* Ca2ZnNAs (P2_1/m), (010) surface, 3.8 Å slab: PBEsol specific surface energy 0.9 J m-2
* Li2O (Pnma), (010) surface, 9.3 Å slab: rigid-ion Morse (force field) specific surface energy 1.0 J m-2
* Pd6Cu2Ge (P-62m), (10-10) surface, 18.8 Å film: HSE06 (remark: doubtful: it includes the strain energy of another functional's geometry) specific surface energy 1.3 J m-2
* Co2Hf3Si4 (C2/m), (110) surface, 14.2 Å slab: HSE06 (remark: doubtful: it includes the strain energy of another functional's geometry) specific surface energy 2.1 J m-2
* K2PdF4 (C2/m), (110) surface, 5.0 Å slab: r²SCAN specific surface energy 0.3 J m-2
* CuAu-type NbIr, (101) surface, 6.9 Å slab: r²SCAN (remark: doubtful: the cells may differ in a second way, such as a distortion that only some of them made, so their differences needn't come from the stated change) specific surface energy 2.5 J m-2
* Pb2CdSeTe2 (C2/m), (110) surface, 4.2 Å film: TM (remark: doubtful: it includes the strain energy of another functional's geometry) specific surface energy 0.3 J m-2
* HfPt2 (I4/mmm), (110) surface, 12.1 Å slab: HSE06 (remark: doubtful: it includes the strain energy of another functional's geometry) specific surface energy 1.5 J m-2